## PdNiCo in I4mm, #107
DFT-r2SCAN results
Co 3d partial density of states at the Fermi level per eV per Co atom: 0.90
Ni 3d partial density of states at the Fermi level per eV per Ni atom: 0.65
Pd 4d partial density of states at the Fermi level per eV per Pd atom: 0.39

## AlCuY in P-62m, #189
DFT-r2SCAN results
Y 4d partial density of states at the Fermi level per eV per Y atom: 0.91
Cu 3d partial density of states at the Fermi level per eV per Cu atom: 0.092
Al 3p partial density of states at the Fermi level per eV per Al atom: 0.49